ZrPt3Se8 [P2/m], +1.6% biaxial strain in the (001) plane
functional: LDA
DOS near EF (about ±0.4 eV): 0.296 states/eV per atom

PbPt6Sb [P4/mmm]
functional: MACE-MPA-0 (machine-learned potential)
K0: 186 GPa

LaN5Y4 [R-3m]
functional: LDA
remark: doubtful: it includes the strain energy of another functional's geometry
ΔEf: -2.0 eV atom⁻¹

Al3BIn2N6 [Cm], at the lattice parameters of Ga2Al3BN6
functional: PBE
calculated energy gap: 2.1 eV

Ca2O6SnTi [P4mm]
functional: PBEsol+U
atomic volume: 13 A^3/atom

Sn3Si3N8 [R3]
functional: PET-OMAD-S (machine-learned potential)
lowest zone-center optical phonon frequency (negative if imaginary): 105.2 cm^-1

AsGaIn2N2 [Imm2]
functional: PBEsol
remark: without LO-TO splitting
highest optical phonon frequency at Γ: 508 cm^-1

VSnSe4, sheet, +0.75% biaxial strain in its plane
functional: PW91
DOS near EF (about ±0.2 eV): 0.534 states/eV per atom
spin polarization around the Fermi energy: 65.88 %
maximum local spin moment: 1.264 Bohr magnetons
strain energy per atom: 1.067 meV atom⁻¹
avg. in-plane σ2D (tension > 0): 0.532 N/m